According to transition-state theory on r²SCAN+rVV10 (no better than guessing on published processes), the initial uptake of (cyclopentadienyl)tris(dimethylamido)hafnium with no inhibitor on TiN(111) bearing a full monolayer of O on the next N sites, one third of them capped with H, vs. amorphous SiO₂ at 4.1 OH/nm² (precursor at 10 Pa) (remark: this method missed its lab check on sticking probabilities; first steps on ideal surfaces, not a film's selectivity; one patch of a glass that a learned potential made; the slab has a lower form; this approach missed its lab check on selectivity; uptake on oxidised TiN may be too high) has a log₁₀ of the uptake-rate ratio of oxidized TiN to SiO₂ at 150 °C of 0.0, a log₁₀ of the uptake-rate ratio of oxidized TiN to SiO₂ at 250 °C of 0.0 and a log₁₀ of the uptake-rate ratio of oxidized TiN to SiO₂ at 350 °C of 0.0.